Within RPBE//r²SCAN+rVV10, the ligand transfer O* + NbCl5 → O-NbCl4* + Cl*, which hands Cl to a top Si atom (originally bonded to 4 O) on amorphous SiO2 at a free-OH density of 1.4 nm⁻² (1.45 nm² cell) (remark: not checked against measurements; a higher saddle may lie on the way; a lower path may exist; one patch of a glass that a learned potential made; the site is in a strained three-membered ring; the surface is metastable, as it has a lower form) is found to have an activation energy from the adsorbed state of 1.36 eV, an energy of the transition state relative to the isolated reactants of 1.51 eV, a reverse barrier of 1.75 eV and an Ea,overall (largest rise from any state to a later one) of 1.51 eV.
Within HSE06-D3(BJ)//r²SCAN+rVV10, the reaction OH* + EtOH → OEt* + H2O (EtOH = ethanol) on β-Si3N4(0001) with 6.0 OH and 6.0 NH per nm² (1.50 nm² cell) (remark: r2SCAN+rVV10 missed its lab check on barriers; the slab has a lower form) is found to have an activation barrier from the adsorbed state of 2.24 eV and an apparent barrier (transition state vs. separated reactants) of 1.50 eV.
The reaction CH3* + H* → CH4(g) (recombinative desorption) at two bonded surface atoms (Si-CH3 and Si-H) on otherwise H-covered Si(110) (1.25 nm² cell) was studied in RPBE//r²SCAN+rVV10 (remark: r2SCAN+rVV10 missed its lab check on barriers), where its Ea from the start of the path equals 2.87 eV and its energy barrier of the reverse surface reaction, from adsorbed products equals 1.37 eV.
Within RPBE//r²SCAN+rVV10, the reaction H* + H* → H2(g) (recombinative desorption) at the two atoms of one dimer (Si-H and Ge-H) on H-covered Si0.5Ge0.5(001)-2×1, strained to the lattice of Si (−2.0%) (2.36 nm² cell) (remark: r2SCAN+rVV10 missed its lab check on barriers; a higher saddle may lie on the way; one random arrangement of the alloy; other bonds change too; the surface rearranged as it relaxed) is found to have an activation energy of 2.01 eV and an energy barrier of the reverse surface reaction, from adsorbed products of 0.73 eV.